First-principles data

Calculations on YCu5S4 (Immm) with DFT (r2SCAN) yield an electron effective mass mn* (density of states) of 0.13 m₀, a NC (300 K) of 1.2e+18 per cm³, a CB1–CB2 separation of 0.82 eV, an effective mass (holes) of 0.54 m₀, a density of states effective mass of holes of 1.7 m₀ and an effective density of states in the valence band at 300 K of 5.4e+19 per cm³.

Calculations on SmUO4 (R-3m) with r²SCAN+U yield an electron effective mass mn* (density of states) of 15 m₀, a NC (300 K) of 1.5e+21 per cm³, an E(next same-spin CB) − E(lowest CB) of 0.02 eV, an effective mass (holes) of 5.2 m₀, a density of states effective mass of holes of 7.6 m₀ and an effective density of states in the valence band at 300 K of 5.3e+20 per cm³.

Calculations on monoclinic Nd2W2O9 (P2_1/c) with DFT (r2SCAN) yield an electron effective mass mn* (density of states) of 10 m₀, a NC (300 K) of 8.4e+20 per cm³, a CB1–CB2 separation of 0.00 eV, an effective mass (holes) of 5.1 m₀, a density of states effective mass of holes of 9.8 m₀ and an effective density of states in the valence band at 300 K of 7.7e+20 per cm³.

With r²SCAN+U, we obtain for monoclinic Li3FeIn2O6 (C2/m) an electron effective mass mn* (density of states) of 7.2 m₀, a NC (300 K) of 4.9e+20 per cm³, an E(next same-spin CB) − E(lowest CB) of 0.02 eV, an effective mass (holes) of 4.2 m₀, a density of states effective mass of holes of 5.6 m₀ and an effective density of states in the valence band at 300 K of 3.3e+20 per cm³.

Calculations on monoclinic ordered In0.5Ga0.5Br2 (P2/c) with r²SCAN+rVV10 yield an electron effective mass mn* (density of states) of 1.1 m₀, a NC (300 K) of 2.8e+19 per cm³, a CB1–CB2 separation of 0.07 eV, an effective mass (holes) of 2.1 m₀, a density of states effective mass of holes of 2.1 m₀ and an effective density of states in the valence band at 300 K of 7.6e+19 per cm³.

Calculations on orthorhombic DyAgSe2 (P2_12_12_1) with DFT (r2SCAN) yield an electron effective mass mn* (density of states) of 1.6 m₀, a NC (300 K) of 5e+19 per cm³, a CB1–CB2 separation of 0.00 eV, an effective mass (holes) of 0.60 m₀, a density of states effective mass of holes of 0.60 m₀ and an effective density of states in the valence band at 300 K of 1.2e+19 per cm³.

With r²SCAN+rVV10, we obtain for monoclinic Rb4As2S5 (Cm) an electron effective mass mn* (density of states) of 1.8 m₀, a NC (300 K) of 5.8e+19 per cm³, a CB1–CB2 separation of 0.14 eV, an effective mass (holes) of 4.1 m₀, a density of states effective mass of holes of 5.1 m₀ and an effective density of states in the valence band at 300 K of 2.9e+20 per cm³.

With r²SCAN+rVV10, we obtain for orthorhombic InSbSe3 (Pnma) an electron effective mass mn* (density of states) of 0.79 m₀, a NC (300 K) of 1.8e+19 per cm³, a CB1–CB2 separation of 0.28 eV, an effective mass (holes) of 0.98 m₀, a density of states effective mass of holes of 4.7 m₀ and an effective density of states in the valence band at 300 K of 2.5e+20 per cm³.

Calculations on RbNaV2O6 (C2/c) with DFT (r2SCAN) yield an electron effective mass mn* (density of states) of 13 m₀, a NC (300 K) of 1.1e+21 per cm³, a CB1–CB2 separation of 0.00 eV, an effective mass (holes) of 19 m₀, a density of states effective mass of holes of 23 m₀ and an effective density of states in the valence band at 300 K of 2.7e+21 per cm³.

With r²SCAN+U, we obtain for MgFeAl6Si2O12(BO3)2 (Pmc21) an electron effective mass mn* (density of states) of 0.86 m₀, a NC (300 K) of 2e+19 per cm³, an E(next same-spin CB) − E(lowest CB) of 0.13 eV, a density of states effective mass of holes of 23 m₀, an effective density of states in the valence band at 300 K of 2.7e+21 per cm³ and a ΔE to next VB (same spin) of 0.00 eV.

Calculations on KLiPuBr6 (P-31c) with r²SCAN+rVV10 yield an electron effective mass mn* (density of states) of 13 m₀, a NC (300 K) of 1.2e+21 per cm³, an E(next same-spin CB) − E(lowest CB) of 0.00 eV, a spin splitting between the conduction band edges of 1.14 eV, an effective mass (holes) of 3.8 m₀ and a density of states effective mass of holes of 2.6 m₀.

Calculations on trigonal PbGd2Br2 (P-3m1) with r²SCAN+rVV10 yield an electron effective mass mn* (density of states) of 1.1 m₀, a NC (300 K) of 3e+19 per cm³, an E(next same-spin CB) − E(lowest CB) of 0.75 eV, an effective mass (holes) of 0.93 m₀, a density of states effective mass of holes of 2.2 m₀ and an effective density of states in the valence band at 300 K of 8.1e+19 per cm³.

With r²SCAN+U, we obtain for NaVSi2O6 (C2/c) an electron effective mass mn* (density of states) of 17 m₀, a NC (300 K) of 1.8e+21 per cm³, an E(next same-spin CB) − E(lowest CB) of 1.21 eV, an effective mass (holes) of 19 m₀, a density of states effective mass of holes of 20 m₀ and an effective density of states in the valence band at 300 K of 2.3e+21 per cm³.

Calculations on cubic Tl4Pa3NbO12 (Im-3m) with DFT (r2SCAN) yield an electron effective mass mn* (density of states) of 4.0 m₀, a NC (300 K) of 2e+20 per cm³, a CB1–CB2 separation of 0.00 eV, an effective mass (holes) of 0.72 m₀, a density of states effective mass of holes of 1.6 m₀ and an effective density of states in the valence band at 300 K of 4.9e+19 per cm³.

With r²SCAN+rVV10, we obtain for AgInSeS (Cc) an electron effective mass mn* (density of states) of 0.10 m₀, a NC (300 K) of 8.5e+17 per cm³, a CB1–CB2 separation of 2.12 eV, an effective mass (holes) of 0.62 m₀, a density of states effective mass of holes of 0.72 m₀ and an effective density of states in the valence band at 300 K of 1.5e+19 per cm³.

With r²SCAN+U, we obtain for Mn3Fe3(PO4)4 (P21) an electron effective mass mn* (density of states) of 0.41 m₀, a NC (300 K) of 6.5e+18 per cm³, an E(next same-spin CB) − E(lowest CB) of 0.21 eV, a spin splitting between the conduction band edges of 0.11 eV, a density of states effective mass of holes of 21 m₀ and an effective density of states in the valence band at 300 K of 2.5e+21 per cm³.

With r²SCAN+U, we obtain for triclinic CrTiF6 (P-1) an electron effective mass mn* (density of states) of 5.8 m₀, a NC (300 K) of 3.5e+20 per cm³, an E(next same-spin CB) − E(lowest CB) of 0.20 eV, an effective mass (holes) of 9.1 m₀, a density of states effective mass of holes of 9.4 m₀ and an effective density of states in the valence band at 300 K of 7.3e+20 per cm³.

Calculations on orthorhombic CsBaAs (Pnma) with r²SCAN+rVV10 yield an electron effective mass mn* (density of states) of 0.65 m₀, a NC (300 K) of 1.3e+19 per cm³, a CB1–CB2 separation of 0.04 eV, an effective mass (holes) of 1.3 m₀, a density of states effective mass of holes of 1.5 m₀ and an effective density of states in the valence band at 300 K of 4.8e+19 per cm³.

With DFT (r2SCAN), we obtain for GaSnF4 (C2/m) an electron effective mass mn* (density of states) of 1.2 m₀, a NC (300 K) of 3.1e+19 per cm³, a CB1–CB2 separation of 0.94 eV, an effective mass (holes) of 3.8 m₀, a density of states effective mass of holes of 11 m₀ and an effective density of states in the valence band at 300 K of 9.5e+20 per cm³.

Calculations on Rb2CdSnBr6 (R-3) with r²SCAN+rVV10 yield an electron effective mass mn* (density of states) of 0.71 m₀, a NC (300 K) of 1.5e+19 per cm³, a CB1–CB2 separation of 1.92 eV, an effective mass (holes) of 0.75 m₀, a density of states effective mass of holes of 2.4 m₀ and an effective density of states in the valence band at 300 K of 9.5e+19 per cm³.

Calculations on cubic NaCa2TcH6 (Fm-3m) with DFT (r2SCAN) yield an electron effective mass mn* (density of states) of 2.1 m₀, a NC (300 K) of 7.6e+19 per cm³, a CB1–CB2 separation of 0.63 eV, an effective mass (holes) of 4.6 m₀, a density of states effective mass of holes of 19 m₀ and an effective density of states in the valence band at 300 K of 2.1e+21 per cm³.

With DFT (r2SCAN), we obtain for monoclinic YBiO4 (P2_1/c) an electron effective mass mn* (density of states) of 0.45 m₀, a NC (300 K) of 7.5e+18 per cm³, a CB1–CB2 separation of 1.25 eV, an effective mass (holes) of 5.1 m₀, a density of states effective mass of holes of 7.6 m₀ and an effective density of states in the valence band at 300 K of 5.2e+20 per cm³.

Calculations on monoclinic Sr3CaU2N6 (C2/m) with DFT (r2SCAN) yield an electron effective mass mn* (density of states) of 0.72 m₀, a NC (300 K) of 1.5e+19 per cm³, an E(next same-spin CB) − E(lowest CB) of 0.30 eV, a density of states effective mass of holes of 17 m₀, an effective density of states in the valence band at 300 K of 1.8e+21 per cm³ and a ΔE to next VB (same spin) of 0.09 eV.

With DFT (r2SCAN), we obtain for RbNa2B6O10Cl (P212121) an electron effective mass mn* (density of states) of 0.55 m₀, a NC (300 K) of 1e+19 per cm³, a CB1–CB2 separation of 0.69 eV, an effective mass (holes) of 8.6 m₀, a density of states effective mass of holes of 12 m₀ and an effective density of states in the valence band at 300 K of 9.9e+20 per cm³.

Calculations on lunar caustic phase II with DFT (r2SCAN) yield an electron effective mass mn* (density of states) of 1.5 m₀, a NC (300 K) of 4.7e+19 per cm³, a CB1–CB2 separation of 0.10 eV, an effective mass (holes) of 2.8 m₀, a density of states effective mass of holes of 2.6 m₀ and an effective density of states in the valence band at 300 K of 1.1e+20 per cm³.

Calculations on orthorhombic FeAmO3 (Pnma) with r²SCAN+U yield an electron effective mass mn* (density of states) of 7.9 m₀, a NC (300 K) of 5.5e+20 per cm³, an E(next same-spin CB) − E(lowest CB) of 0.00 eV, a spin splitting between the conduction band edges of 0.92 eV, an effective mass (holes) of 3.1 m₀ and a density of states effective mass of holes of 1.9 m₀.

With r²SCAN+rVV10, we obtain for trigonal CsAg3SeS (P3m1) an electron effective mass mn* (density of states) of 0.82 m₀, a NC (300 K) of 1.9e+19 per cm³, a CB1–CB2 separation of 0.30 eV, an effective mass (holes) of 0.68 m₀, a density of states effective mass of holes of 1.1 m₀ and an effective density of states in the valence band at 300 K of 3e+19 per cm³.

Calculations on monoclinic TlSbSe2 (P2_1/m) with r²SCAN+rVV10 yield an electron effective mass mn* (density of states) of 0.34 m₀, a NC (300 K) of 5e+18 per cm³, a CB1–CB2 separation of 0.45 eV, an effective mass (holes) of 0.35 m₀, a density of states effective mass of holes of 0.68 m₀ and an effective density of states in the valence band at 300 K of 1.4e+19 per cm³.

With DFT (r2SCAN), we obtain for BaCaHfZrO6 (F-43m) an electron effective mass mn* (density of states) of 1.4 m₀, a NC (300 K) of 4.3e+19 per cm³, a CB1–CB2 separation of 0.00 eV, an effective mass (holes) of 2.0 m₀, a density of states effective mass of holes of 6.2 m₀ and an effective density of states in the valence band at 300 K of 3.9e+20 per cm³.

With DFT (r2SCAN), we obtain for triclinic Y4Ti3O12 (P-1) an electron effective mass mn* (density of states) of 11 m₀, a NC (300 K) of 8.8e+20 per cm³, a CB1–CB2 separation of 0.05 eV, an effective mass (holes) of 4.7 m₀, a density of states effective mass of holes of 5.3 m₀ and an effective density of states in the valence band at 300 K of 3e+20 per cm³.

Calculations on monoclinic RbAgMnCl4 (P2_1/m) with r²SCAN+U+rVV10 yield an electron effective mass mn* (density of states) of 0.46 m₀, a NC (300 K) of 7.9e+18 per cm³, an E(next same-spin CB) − E(lowest CB) of 0.73 eV, an effective mass (holes) of 3.1 m₀, a density of states effective mass of holes of 7.3 m₀ and an effective density of states in the valence band at 300 K of 5e+20 per cm³.

Calculations on tetragonal NaAgCu2F8 (I-4) with DFT (r2SCAN) yield an electron effective mass mn* (density of states) of 21 m₀, a NC (300 K) of 2.4e+21 per cm³, a CB1–CB2 separation of 0.03 eV, an effective mass (holes) of 2.4 m₀, a density of states effective mass of holes of 16 m₀ and an effective density of states in the valence band at 300 K of 1.6e+21 per cm³.